Simulation summary

* amorphous Ga-Zn oxide (Ga:Zn = 5:1), Ga atom (with a share of the trapped electrons; neighbours O at 1.90, 1.93 and 1.94 Å; nearest metal Ga at 2.63 Å; 1.68 Å from the defect) at an O vacancy (charge 0; the missing O was bonded to 3 Ga; nearest metals Ga at 1.6 Å, Ga at 1.7 Å, Ga at 2.3 Å, Ga at 3.2 Å and Ga at 3.3 Å): HSE06 ΔSCF on r2SCAN geometries (remark: not checked against measurements; a learned potential made the glass; includes a lasting rearrangement of the glass) Ga 2p chemical shift in binding energy, referenced to the average of all Ga sites in the defect-free film -0.30 eV
* amorphous mixed oxide of indium, gallium and zinc in the atomic proportions 5:1:6, Ga atom (neighbours O at 1.82, 1.86, 1.87 and 1.91 Å; nearest metal In at 3.00 Å), non-defective cell, melt-quench realization 7: LAK ΔSCF on r2SCAN geometries (remark: not checked against measurements; a learned potential made the glass) Ga 2p chemical shift in binding energy, referenced to the average of all Ga sites in the defect-free film 0.21 eV
* amorphous Al2O3 on β-Ga2O3(-201), Ga atom (bonded to 5 O at 1.90 to 2.08 Å; 2.1 Å from the defect's centre; 7.0 Å into the β-Ga2O3 from the other interface) at an O vacancy (charge 0; 6.0 Å into the β-Ga2O3 from the interface) in a stack: PBEsol ΔSCF on HSE06 geometries (remark: atoms' shifts narrowly missed their lab check; one small model of the interface; the glass has partly ordered) Ga 2p core-level shift relative to the same atom in the defect-free structure 0.05 eV, Ga 2p ΔBE, initial-state part (with defect minus without, same atom) 0.38 eV, final-state relaxation contribution to the Ga 2p BE shift vs. the same atom with no defect -0.33 eV
* SiO2 on GaN(1-100), Ga atom (bonded to 3 N at 1.85 to 1.88 Å; 2.3 Å from the defect's centre; 1.0 Å into the GaN from the interface) at a Ga dangling bond (backed by three N) with added H (charge +2; 0.3 Å into the amorphous SiO2 from the interface) in a stack: HSE06 ΔSCF (remark: atoms' shifts narrowly missed their lab check; one small model of the interface; the passivant doesn't stay bonded at the defect; a bond of the stack has broken; the defect has rebonded away from its first site) Ga 2p core-level shift relative to the same atom in the defect-free structure 2.62 eV